We ran RPBE//rev-vdW-DF2 on the reaction Ti(N(CH3)2)2Cl2* → Ti(CH3NCH2)(N(CH3)2)Cl2* + H* on Si-terminated C54-TiSi2(111) precovered with 8.8 Cl per nm² (surface cell area 1.36 nm²) (remark: the barrier may be too high, as the path starts above the reactants' lowest state; the surface itself rearranges; counts from the reactant's rearranged layer; the top may be too high, as its layer is in a higher form than the reactant's; the search may have missed a lower arrangement of the layer; may include a further rebuilding of the surface; it binds differently on the clean surface) and found that its transition-state destabilization relative to the clean surface, both energies referenced to the gas (positive = less stable) is 1.14 eV.
We ran ωB97M-V/SMD//B3LYP-D4 on the third transition state in the aqueous cleavage of the Si-O bond of Si(OH)3-OH by H3PO4 (6 further explicit waters, etchant at 1 mol/L, associative path; at this point: Si-O breaks) and found that its Si-O WBO (bond to leaving group) is 0.24, its IAO-derived charge of the silicon center is 1.90 e and its IAO atomic charge on the departing O atom is -0.75 e.
We ran HSE06//r²SCAN+rVV10 on an isolated Pb adatom on H-terminated Si(100)-(2×1) (one H per dimer atom) (remark: the same calculation in r2SCAN+rVV10 missed its lab check on barriers; assumes that the spin changes freely along the path) and found that its hopping barrier along the easiest diffusion direction is 1.493 eV.
When the reaction Zn-O + CH3OH → Zn-OCH3 + H-O of one molecule with one Zn-O bond in amorphous phase of Zn2SiO4 (one 1.94 Å bond, chosen for its low-lying saddle point, between the attacked Zn (bonded to 4 O) and the leaving O (bonded to 1 Si and 2 Zn, at 91° and 164° to the bond)) is calculated with PBE0-D3(BJ) on r²SCAN+rVV10 geometries (remark: a learned potential made the glass; the attacked bond doesn't fully break), the calculated HOMO–LUMO gap of the transition-state cell at Γ is 4.92 eV and the calculated cell bandgap at the Γ point after the reaction is 4.93 eV.
We ran optB88-vdW//rev-vdW-DF2 on the reaction Si3H8* + F* → SiH3SiH2SiH2* + HF* on Si-terminated PtSi(011) (axes b < a < c) precovered with 5.1 F per nm² (surface cell area 1.58 nm²) (remark: the same calculation in rev-vdW-DF2 missed its lab check on clean surfaces' barriers) and found that its activation barrier for the back reaction starting from separately adsorbed products is 1.40 eV.
We ran r²SCAN on HSE06 geometries on a Zr-on-Ga substitution complexed with a Li-on-Ga substitution in β-Ga2O3 (C2/m) (charge 0, spin 1/2, on the Ga site with 4 O at a mean 1.84 Å and the Ga site with 6 O at a mean 2.00 Å, about C1 symmetry, nucleus: O with 3 Ga at 1.85 to 2.00 Å, 2.49 Å from the atom with the most spin) (remark: in a test radical the isotropic part was over 25% off the all-electron value) and found that its ¹⁷O hyperfine coupling (Axx + Ayy + Azz)/3 is -41.1 MHz and its A_dip(¹⁷O) (A∥ = A_iso + 2A_dip) is -28.8 MHz.
When the reaction Si(dmae)2* + Hdmae(g) → Si(dmae)3* + H* (on O) (dmae = 2-dimethylaminoethoxide) at a top Si atom (originally bonded to 4 O) on amorphous SiO2 presenting 1.4 free OH per nm² (1.45 nm² surface cell) is calculated with HSE06-D3(BJ)//r²SCAN+rVV10 (remark: not checked against measurements; a state is an ion pair, not a neutral adsorbed molecule; a state may be metastable; another Si also takes a fifth neighbour, which the equation doesn't show; crowded by its periodic images; one patch of a glass that a learned potential made; the site is in a strained three-membered ring; the surface is metastable, as it has a lower form), the reaction energy of ligand uptake is -0.97 eV.
We ran r²SCAN+rVV10 on rev-vdW-DF2 geometries on an ordered monolayer of the thiol C8H18S (R-SH → RS* + ½ H2, R = octyl) on Cu(110) (clean surface) (grafting density 5.58 molecules/nm², 1 per simulation cell) (remark: not checked against measurements) and found that its φ (uncoated substrate) is 4.55 eV.
When the complex of ReCl4I with AlClI2 formed when ReCl5 and AlI3 exchange ligands in the gas phase (spin triplet) is calculated with ωB97M-V//ωB97X-D3(BJ) (remark: not checked against measurements; strong spin-orbit coupling is left out), the ΔH(298 K) relative to separated reactants is -114.3 kJ/mol.
When the surface reaction CH4(ads) → CH3(ads) + H(ads) on ScSi(010) with mixed Sc/Si termination (c < a < b) is calculated with harmonic transition-state theory on r²SCAN+rVV10//rev-vdW-DF2 (remark: the same calculation in rev-vdW-DF2 missed its lab check on barriers), the decadic logarithm of the forward rate coefficient in s⁻¹ at 200 °C is 0.6, the decadic logarithm of the forward rate coefficient in s⁻¹ at 300 °C is 2.6, the decadic logarithm of the forward rate coefficient in s⁻¹ at 400 °C is 4.0, the log₁₀(k_−1/s⁻¹), reverse step, per site with θ = 1 for each reacting adsorbate, T = 300 °C is 2.5 and the reactive sticking coefficient at 300 °C (log10) is -8.5.
When an F atom (in F4S; bonded to S, and to La of the surface; F-S 1.85 Å, F-surface La 2.73 Å) of reacted SF6 (split into F4S (on La) and 2 × F (on La)) on clean hexagonal La2O3(0001) (adsorption density 0.83 nm⁻²) is calculated with HSE06 ΔSCF on r²SCAN+rVV10 geometries (remark: not checked against measurements; other products may be lower; a little less sure, as it converged slowly), the F 1s XPS chemical shift referenced to the F atom bonded to S in the free SF6 molecule is -5.15 eV.
We ran collision-limit rate theory on PW6B95-D3(BJ)//ωB97X-D3(BJ) on the metathesis reaction Hf(CH3O)4 + Zn(C2H5)2 → Hf(C2H5)(CH3O)3 + Zn(C2H5)(CH3O) in the gas phase (remark: not checked against measurements; no saddle was found, and the real rate may be far lower) and found that its log10 of an upper limit on the rate constant (cm³ molecule⁻¹ s⁻¹) at 100 °C in the high-pressure limit is -23.3, its log10 of an upper limit on the rate constant (cm³ molecule⁻¹ s⁻¹) at 200 °C in the high-pressure limit is -20.0, its log10 of an upper limit on the rate constant (cm³ molecule⁻¹ s⁻¹) at 300 °C in the high-pressure limit is -17.9 and its log10 of an upper limit on the rate constant (cm³ molecule⁻¹ s⁻¹) at 400 °C in the high-pressure limit is -16.3.